Calculated properties

According to DFT-HSE06, the (100) surface of DyFeO3 (Pnma) (ending in 2 O over Dy, from the bulk band edges) (remark: 4f levels left out) has an electron affinity (EA) of 3.2 eV.
At the DFT-r2SCAN level, the ordered Mg₀.₂₅Hg₀.₂₅Zn₀.₅S (001) surface (No. 121) (terminated by a half layer of Zn, with 2 S beneath, from the bulk band edges) shows an electron affinity (EA) of 4.0 eV.